Simulation summary

According to PBEsol, MgAg2SiTe3S (space group P1) (remark: without LO-TO splitting) has a maximum zone-center phonon frequency (no LO-TO splitting) of 443 cm⁻¹.

At the BEEF-vdW level, AlB2-type CrB₂ ((0001) biaxial strain, ε∥ = +3%, ε⊥ = 0) (remark: doubtful; without LO-TO splitting) shows a maximum zone-center phonon frequency (no LO-TO splitting) of 809 cm⁻¹.

According to PBEsol, Ac2 Cl1 N1 O1 (space group No. 156) (remark: without LO-TO splitting) has a maximum zone-center phonon frequency (no LO-TO splitting) of 489 cm⁻¹.

According to PET-OMat-S (machine-learned potential), the Nb-Mn-Ir compound Nb₅MnIr₄ (space group No. 123) (remark: without LO-TO splitting) has a maximum zone-center phonon frequency (no LO-TO splitting) of 224 cm⁻¹.

At the PBEsol level, Na₂PdO₃ (sodium palladium oxide) (space group No. 12) (remark: without LO-TO splitting) shows a maximum zone-center phonon frequency (no LO-TO splitting) of 544 cm⁻¹.

According to PET-MAD-S 1.6 (machine-learned potential), SnCd5S2Se4 (space group C2/m) (remark: without LO-TO splitting) has a maximum zone-center phonon frequency (no LO-TO splitting) of 229 cm⁻¹.

According to PBEsol, Pb₃YTe₄ (lead yttrium telluride) (space group No. 65) (remark: without LO-TO splitting) has a maximum zone-center phonon frequency (no LO-TO splitting) of 144 cm⁻¹.

At the PET-OMat-S (machine-learned potential) level, BaGdGe₂ (barium gadolinium germanide) (space group No. 63) (remark: without LO-TO splitting) shows a maximum zone-center phonon frequency (no LO-TO splitting) of 190 cm⁻¹.

According to LDA, the Pu-Ga compound PuGa₂ (space group No. 191) (remark: doubtful: it relaxed to a cell whose proportions differ from the given one's by over 8%; without LO-TO splitting) has a maximum zone-center phonon frequency (no LO-TO splitting) of 201 cm⁻¹.

At the SevenNet-l3i5 (machine-learned potential) level, Ge2 Hf1 O8 Zr1 (space group No. 6) (remark: without LO-TO splitting) shows a maximum zone-center phonon frequency (no LO-TO splitting) of 841 cm⁻¹.

At the PET-OMat-S (machine-learned potential) level, the Ta-V-Pt-Ni compound TaVPt₄Ni₂ (space group No. 21) (remark: without LO-TO splitting) shows a maximum zone-center phonon frequency (no LO-TO splitting) of 204 cm⁻¹.

At the PET-OMat-S (machine-learned potential) level, Mn13Sn3 (space group Pm-3m) (remark: without LO-TO splitting) shows a maximum zone-center phonon frequency (no LO-TO splitting) of 283 cm⁻¹.

At the PBEsol level, SnCd2HgS4 (space group I-42m) (remark: without LO-TO splitting) shows a maximum zone-center phonon frequency (no LO-TO splitting) of 293 cm⁻¹.

At the PET-OMat-S (machine-learned potential) level, Hg4 Mg1 Se1 Te4 (space group No. 44) (remark: without LO-TO splitting) shows a maximum zone-center phonon frequency (no LO-TO splitting) of 242 cm⁻¹.

At the PET-MAD-S 1.6 (machine-learned potential) level, Al13P2 (space group R-3m) (remark: without LO-TO splitting) shows a maximum zone-center phonon frequency (no LO-TO splitting) of 545 cm⁻¹.

At the PBEsol level, SrZn₂O₃ (strontium zinc oxide) (space group No. 71) (remark: without LO-TO splitting) shows a maximum zone-center phonon frequency (no LO-TO splitting) of 580 cm⁻¹.

At the PET-OMat-S (machine-learned potential) level, Hg3 Mg1 S1 Se3 (space group No. 156) (remark: without LO-TO splitting) shows a maximum zone-center phonon frequency (no LO-TO splitting) of 275 cm⁻¹.

At the r2SCAN level, Ga3SbAs2 (space group I-4m2) (remark: without LO-TO splitting) shows a maximum zone-center phonon frequency (no LO-TO splitting) of 256 cm⁻¹.

According to Stillinger-Weber (force field), Cd3 Hg4 S1 Se6 (space group No. 8) (remark: without LO-TO splitting) has a maximum zone-center phonon frequency (no LO-TO splitting) of 343 cm⁻¹.

At the PET-OMat-S (machine-learned potential) level, Zr₁₂Al₅TlN₆ (zirconium aluminum thallium nitride) (space group No. 189) (remark: without LO-TO splitting) shows a maximum zone-center phonon frequency (no LO-TO splitting) of 511 cm⁻¹.

At the PET-MAD-S 1.6 (machine-learned potential) level, Ge2 Hf1 Si2 Zr3 (space group No. 6) (remark: without LO-TO splitting) shows a maximum zone-center phonon frequency (no LO-TO splitting) of 379 cm⁻¹.

According to HSE06, Ru3PtAl4 (space group Pmmm) (remark: without LO-TO splitting) has a maximum zone-center phonon frequency (no LO-TO splitting) of 359 cm⁻¹.

At the rev-vdW-DF2 level, ZrSn2Te6 (space group P-3m1) (remark: without LO-TO splitting) shows a maximum zone-center phonon frequency (no LO-TO splitting) of 201 cm⁻¹.

According to LDA+U, Na2UO4 (space group Cmmm) (remark: without LO-TO splitting) has a maximum zone-center phonon frequency (no LO-TO splitting) of 722 cm⁻¹.